Nb<sub>3</sub>Rh<sub>7</sub> (100) surface (space group C2/m), slab thickness = 6.9 Å / r2SCAN+D3(BJ)-ATM / electron work function: 3.90 eV
ZrV<sub>5</sub>Ir<sub>2</sub> (space group P-4m2) / MS2 (remark: doubtful: it includes the strain energy of another functional's geometry) / heat of formation: -0.41 eV per atom
Fr<sub>2</sub>Tl<sub>3</sub>I<sub>5</sub> (space group C2/m), neutral Tl vacancy (VTl) (5-fold site), 30-atom cell, chemical potentials of the pure elements / HSE06 (remark: doubtful: it includes the strain energy of another functional's geometry) / E<sub>form</sub>: 2.17 eV
Co8BC3 (space group C2/m) / PBEsol+SOC / density of electronic states g(E) within roughly 0.4 eV on either side of the Fermi level: 1.190 states/eV per atom / highest spin magnetic moment among all atomic sites: 0.366 μB / maximum on-site orbital magnetic moment (absolute value): 0.019 μB
Ca2Ag4Sn3Ge (space group Amm2) / r2SCAN / heat of formation: -0.30 eV per atom
Ag<sub>2</sub>V<sub>2</sub>TiS<sub>6</sub> (space group C2/m) / r2SCAN / length of lattice vector a: 5.787 Å / b lattice parameter: 10.12 Å / c-axis length: 7.731 Å / density: 4.301 g/cc / ⟨d<sub>NN</sub>⟩: 2.333 Å / conventional unit-cell parameter β: 108.0 degrees
BaFeP (100) surface (space group P4/nmm), slab thickness = 9.5 Å / HSE06 / electron work function: 2.70 eV
CaAs2 (space group P21/m), (010) surface, 5.7 Å film / SCAN / conduction band minimum below the vacuum level: 3.82 eV
Sc<sub>5</sub>ZrP<sub>6</sub> (space group C2/m), neutral antisite Zr on the Sc sublattice (ZrSc) (site 2 of 3), supercell of 36 atoms / HSE06 / density of electronic states g(E) within roughly 0.4 eV on either side of the Fermi level: 0.183 states/eV per atom
Ru<sub>3</sub>Ga<sub>2</sub>Al, (010)-oriented slab, around 13 Å thick, {110} surface in the parent cubic setting, substitutional In on the outermost Ga sites / WC / electron work function: 4.24 eV
Hf<sub>2</sub>PbC MAX phase, C-site Si (SiC), substituted fraction x = 1/8 / PBEsol / substitution energy: 2.40 eV
Mn<sub>3</sub>FeB<sub>4</sub> (space group Pm), Fe-site Cu (CuFe), substituted fraction x = 1/4 / r2SCAN (remark: doubtful) / substitution energy: 1.64 eV
K<sub>2</sub>NiPbN<sub>6</sub>O<sub>12</sub> (space group Fm-3), neutral O vacancy (VO), supercell of 44 atoms / PBEsol / total spin magnetic moment of the cell: 4 μB / highest spin magnetic moment among all atomic sites: 1.353 μB
BaBi<sub>2</sub>O<sub>4</sub> (space group R-3m) / TASK / reciprocal of the direction-averaged inverse hole effective mass: 1.219 m0
MgLu2TiO6 (space group P21/c), Bi substituting for Ti, 1 in 4 / PBEsol+U / total spin magnetic moment of the cell: 1 μB / highest spin magnetic moment among all atomic sites: 0.187 μB
Ta<sub>2</sub>WB<sub>6</sub> (space group R-3m) / PBEsol / heat of formation: -0.51 eV per atom
gamma-MoC, Mo-site Sb (SbMo), substituted fraction x = 1/18 / r2SCAN / length of lattice vector a: 2.924 Å / c-axis length: 2.833 Å / average of the 6 shortest interatomic distances from the doping site: 2.327 Å / lattice volume change on a per-atom basis: 1.476 %
CdZn5S5Te (space group P3m1), neutral Zn vacancy (site 1 of 5), 36-atom cell, from the pure elements / PBEsol / E<sub>form</sub>: 3.45 eV
Zr<sub>2</sub>Pd<sub>9</sub>Al (space group P4/mmm), Zr-site Sc (ScZr), substituted fraction x = 1/4 / r2SCAN / substitution energy: -0.05 eV
WPt5Zn4 (space group P4/mmm), (101) surface, 11.0 Å film / HSE06 / electron work function: 4.57 eV
MgYAuCu (space group F-43m) / SevenNet-0 (machine-learned potential) / lowest Γ-point phonon frequency excluding acoustic modes (imaginary reported as negative): 65.84 1/cm
monoclinic InVO<sub>4</sub> (space group C2/m), In-site Nb (Nb<sub>In</sub>) (site 1 of 2), with 25% niobium / HSE06 / length of lattice vector a: 10.34 Å / b lattice parameter: 9.328 Å / c-axis length: 7.060 Å / average of the 6 shortest interatomic distances from the doping site: 2.053 Å / lattice volume change on a per-atom basis: -0.744 %
BaHfS<sub>3</sub> (space group Cmcm), neutral interstitial Hf (Hf<sub>i</sub>), 30-atom cell, chemical potentials of the pure elements / MACE-MPA-0 (machine-learned potential) / E<sub>form</sub>: -0.72 eV
Ba<sub>2</sub>Sr<sub>2</sub>Pd<sub>2</sub>Au (space group R3m) / PBEsol / density of electronic states g(E) within roughly 0.4 eV on either side of the Fermi level: 0.608 states/eV per atom / enthalpy of mixing ΔH<sub>mix</sub> from the R-3m end members Sr<sub>4</sub>Pd<sub>2</sub>Au and Ba<sub>4</sub>Pd<sub>2</sub>Au: 23.30 meV/atom
Cs<sub>3</sub>Ag<sub>2</sub>Cl<sub>3</sub>Br<sub>2</sub> (100) surface (space group I4/mmm), slab thickness = 10.2 Å / HISS / ionization potential: 6.21 eV
Mg<sub>3</sub>BN<sub>3</sub> (space group P4/mmm) / PET-OMat-S (machine-learned potential) / heat of formation: -0.87 eV per atom
Hf4AlP (space group I422), (100) surface, 16.3 Å film / HSE06 / electron work function: 3.09 eV
Pd<sub>3</sub>NiGa<sub>4</sub> (space group R3), Ni-site Mn (MnNi), substituted fraction x = 1/4 / r2SCAN / length of lattice vector a: 6.887 Å / c-axis length: 8.405 Å / average of the 13 shortest interatomic distances from the doping site: 2.828 Å / lattice volume change on a per-atom basis: 1.536 %
Ti2Al (space group P63/mmc), (10-10) surface, 11.7 Å film / PBEsol / electron work function: 3.94 eV
Sc<sub>4</sub>RhAu<sub>2</sub>Ag (10-10) surface (space group R-3m), slab thickness = 5.4 Å / PBEsol / electron work function: 3.45 eV
Mg<sub>2</sub>TiSn (space group P4/mmm), Mg-site In (InMg), substituted fraction x = 1/16 / HSE06 / density of electronic states g(E) within roughly 0.4 eV on either side of the Fermi level: 0.434 states/eV per atom
Pt<sub>2</sub>B (010) surface (space group Pnnm), slab thickness = 13.9 Å / PET-OMat-S (machine-learned potential) / γ<sub>surf</sub>: 1.75 J/m²